Simulation summary

| crystal | case | method | remark | ground-state Bader charge of Ir [e] | Bader charge on core-ionised Ir, counting the hole's positive charge [e] |
|---|---|---|---|---|---|
| Ir(111)-(2×2)-O (θ = 1/4, fcc sites) | surface Ir atom (bonded to H, O and 9 Ir; 1.2 Å below the adsorbate-free surface's top heavy atom; one of 2 alike) beside reacted SiH4 (split into SiH2 (on Ir and O) and 2 × H (on Ir)), coverage 0.98 per nm² | r2SCAN on r2SCAN+rVV10 geometries | other products may be lower | 0.24 | 0.08 |